unpassivated germanium (100) in the p(2×2) tilted-dimer structure, surface Ge atom (bonded to 3 Ge, and to O of the adsorbate; 0.7 Å below the adsorbate-free surface's top heavy atom) beside intact adsorbed MeOH, coverage = 0.78/nm2
functional: HSE06 ΔSCF on r2SCAN+rVV10 geometries
remark: a 3p hole stands in for the 3d one
Ge 3d5/2 BE (vs. E_vac of the adsorbate-free surface, one-point calibration to experiment): 34.39 eV
Ge 3d5/2 CLS relative to the substrate component: 0.57 eV

(2×1)-reconstructed Si₀.₅Ge₀.₅(100) with each dimer atom capped by a single H, surface Ge atom (bonded to H and 2 Ge, and to C of the adsorbate; 0.1 Å above the adsorbate-free surface's top heavy atom) beside reacted CO (inserted into a surface Ge-Si bond), coverage = 0.82/nm2
functional: r2SCAN ΔSCF on r2SCAN+rVV10 geometries
remark: one random arrangement of the alloy; a 3p hole stands in for the 3d one; other products may be lower
Ge 3d5/2 BE (vs. E_vac of the adsorbate-free surface, one-point calibration to experiment): 33.85 eV
Ge 3d5/2 CLS relative to the substrate component: 0.22 eV
Ge 3d5/2 initial-state shift vs. the substrate line: -0.04 eV
Ge 3d5/2 core-level shift from the substrate line (final-state part only): 0.26 eV